Calculated properties

We ran RPBE on cubic CsO4Cl ((111) biaxial strain, ε = +3.6%) and found that its lowest q = 0 optical phonon frequency ν_opt (minus sign if imaginary) is -34.96 1/cm. When tetragonal In2AlSb3 (space group I-4m2) ((001) biaxial strain, ε = -0.5%) is calculated with PET-OMat-S (machine-learned potential), the lowest q = 0 optical phonon frequency ν_opt (minus sign if imaginary) is 38.86 1/cm. We ran PET-MAD-S 1.6 (machine-learned potential) on cubic MgAg2 (space group Fd-3m) (in the MgCu2 lattice) and found that its lowest q = 0 optical phonon frequency ν_opt (minus sign if imaginary) is -107.0 1/cm. When rhombohedral Fe2CoNi (space group R3m) is calculated with EAM (force field), the lowest q = 0 optical phonon frequency ν_opt (minus sign if imaginary) is 78.41 1/cm. When rhombohedral HgZnSTe (space group R3m) is calculated with Stillinger-Weber (force field), the lowest q = 0 optical phonon frequency ν_opt (minus sign if imaginary) is 59.99 1/cm. We ran PET-OMat-S (machine-learned potential) on InTlAlAs3 (space group Cm) and found that its lowest q = 0 optical phonon frequency ν_opt (minus sign if imaginary) is 40.68 1/cm. We ran PET-OMat-S (machine-learned potential) on Pb2MgMoO6 (space group I4/m) and found that its lowest q = 0 optical phonon frequency ν_opt (minus sign if imaginary) is -50.36 1/cm. When trigonal Cu3Mn3PSb2 (space group P3m1) is calculated with SevenNet-0 (machine-learned potential), the lowest q = 0 optical phonon frequency ν_opt (minus sign if imaginary) is -41.97 1/cm. When trigonal BeZnS2 (space group P3m1) is calculated with DFT (PBEsol), the lowest q = 0 optical phonon frequency ν_opt (minus sign if imaginary) is 107.4 1/cm, the mean electronic dielectric constant ε∞ is 5.693 and the directionally averaged long-wavelength refractive index is 2.386. We ran MACE-MPA-0 (machine-learned potential) on rhombohedral Nb2IrNiSi2 (space group R-3m) and found that its lowest q = 0 optical phonon frequency ν_opt (minus sign if imaginary) is 83.65 1/cm. When a sheet of InAlO3 is calculated with PET-OMat-S (machine-learned potential), the lowest q = 0 optical phonon frequency ν_opt (minus sign if imaginary) is 29.74 1/cm. When rhombohedral Ti4MoC5 (space group R-3m) is calculated with PET-MAD-S 1.6 (machine-learned potential), the lowest q = 0 optical phonon frequency ν_opt (minus sign if imaginary) is 87.78 1/cm. We ran DFT (PBE) on rhombohedral MgSiN2 (space group R3m) and found that its lowest q = 0 optical phonon frequency ν_opt (minus sign if imaginary) is 203.7 1/cm. We ran DFT (PBE) on tetragonal MgPb (space group P4/mmm) ((001) biaxial strain, ε = +1.2%) and found that its lowest q = 0 optical phonon frequency ν_opt (minus sign if imaginary) is 133.4 1/cm. When cubic Li2AgSn (space group Fm-3m) is calculated with RPBE, the lowest q = 0 optical phonon frequency ν_opt (minus sign if imaginary) is 80.71 1/cm. When aktashite (Cu6Hg3As4S12) (uniaxial strain ∥ [0001]: -1.5%) is calculated with MACE-MPA-0+D3(BJ) (machine-learned potential), the lowest q = 0 optical phonon frequency ν_opt (minus sign if imaginary) is 34.64 1/cm. We ran MACE-MPA-0 (machine-learned potential) on marcasite-type RuSb2 and found that its lowest q = 0 optical phonon frequency ν_opt (minus sign if imaginary) is 89.27 1/cm. When orthorhombic InS (under an applied pressure of 2 GPa) is calculated with DFT (PBEsol), the lowest q = 0 optical phonon frequency ν_opt (minus sign if imaginary) is 39.62 1/cm, the mean electronic dielectric constant ε∞ is 11.93 and the directionally averaged long-wavelength refractive index is 3.453. We ran SevenNet-l3i5 (machine-learned potential) on orthorhombic CdZn3S4 (space group Amm2) and found that its lowest q = 0 optical phonon frequency ν_opt (minus sign if imaginary) is 31.70 1/cm. We ran PBE+D3(BJ) on portlandite CaH2O2 ((0001) biaxial strain, ε = +1.5%) and found that its lowest q = 0 optical phonon frequency ν_opt (minus sign if imaginary) is 243.7 1/cm, its mean electronic dielectric constant ε∞ is 2.719, its directionally averaged long-wavelength refractive index is 1.649 and its birefringence n∥ − n⊥ relative to the optic axis is -0.076. Experiment gives unstrained CaH2O2 (P-3m1) a refractive index of 1.574 (at 589 nm). Experiment gives unstrained CaH2O2 (portlandite, P-3m1) a size of the birefringence of 0.029 (optically negative). We ran SevenNet-l3i5 (machine-learned potential) on cubic Pb2CrReO6 (space group Fm-3m) and found that its lowest q = 0 optical phonon frequency ν_opt (minus sign if imaginary) is -115.3 1/cm. We ran rigid-ion Morse (force field) on SnGeO4 (space group Cmmm) (+0.75% uniaxial strain along [010]) and found that its lowest q = 0 optical phonon frequency ν_opt (minus sign if imaginary) is 162.2 1/cm. We ran PET-OMAD-S (machine-learned potential) on a nanosheet of AgP2BiSe6 and found that its lowest q = 0 optical phonon frequency ν_opt (minus sign if imaginary) is 27.91 1/cm. We ran r2SCAN meta-GGA on orthorhombic GeSi3 (space group Pmn21) and found that its lowest q = 0 optical phonon frequency ν_opt (minus sign if imaginary) is 80.16 1/cm.